Simulation summary

- CaCu2S2 (P-3m1, no. 164): GW (G0W0 from r²SCAN) quasi-particle pole strength at the valence band top 0.73, quasiparticle weight at the conduction band minimum 0.80
- RhSbP (P21/c, no. 14): GW (G0W0 from r²SCAN) quasi-particle pole strength at the valence band top 0.78, quasiparticle weight at the conduction band minimum 0.77
- CuSi2P3 (Cc): GW (G0W0 from r²SCAN) quasi-particle pole strength at the valence band top 0.75, quasiparticle weight at the conduction band minimum 0.78
- wurtz-stannite Ag2CdGeS4: GW (G0W0 from r²SCAN) quasi-particle pole strength at the valence band top 0.76, quasiparticle weight at the conduction band minimum 0.79
- Cu2HgSnSe3S (Cm, no. 8): GW (G0W0 from HSE06) quasi-particle pole strength at the valence band top 0.70, quasiparticle weight at the conduction band minimum 0.74
- Cu2InGaSe4 (I-42m): GW (G0W0 from HSE06) quasi-particle pole strength at the valence band top 0.74, quasiparticle weight at the conduction band minimum 0.79
- copper(I) azide (CuN3) (I41/amd, no. 141): GW (G0W0 from r²SCAN) quasi-particle pole strength at the valence band top 0.68, quasiparticle weight at the conduction band minimum 0.76
- CuZn2AlSe4 (I-42m, no. 121): GW (G0W0 from r²SCAN) quasi-particle pole strength at the valence band top 0.73, quasiparticle weight at the conduction band minimum 0.81
- Cu2GaBS4 (I-4, no. 82): GW (G0W0 from r²SCAN) quasi-particle pole strength at the valence band top 0.73, quasiparticle weight at the conduction band minimum 0.79
- CuAlSeS (Cc): GW (G0W0 from r²SCAN) quasi-particle pole strength at the valence band top 0.72, quasiparticle weight at the conduction band minimum 0.80
- Cu2CrS4 (I-42m, no. 121): GW (G0W0 from r²SCAN) quasi-particle pole strength at the valence band top 0.69, quasiparticle weight at the conduction band minimum 0.65, computed E_gap with SO coupling 0.95 eV
- copper thiophosphate (Cu3PS4) (I-42m, no. 121): GW (G0W0 from r²SCAN) quasi-particle pole strength at the valence band top 0.71, quasiparticle weight at the conduction band minimum 0.76